According to r2SCAN+rVV10, the etch step *Sn + *OH + HF(g) → *Sn-F + H2O(g) (HF turning OH into H2O) on hydroxylated rutile SnO2(110), with 4.7 terminal OH and 4.7 bridging OH per nm² (computational cell spanning 1.29 nm² in the surface plane) (remark: sensitive to the slab's thickness) has a Sn-F distance in the product between the atoms that were meant to bond of 3.76 Å.